chd adsorbed on Mo(110) precovered with 2.3 (Cp) per nm² (1.75 nm² cell, chd: 1,3-cyclohexadiene) was studied in r2SCAN+rVV10//rev-vdW-DF2 (remark: the same calculation in rev-vdW-DF2 missed its lab check on clean surfaces; the clean surface's cell may differ in width), where its change in adsorption energy relative to the clean surface (positive = weaker binding) equals 0.56 eV.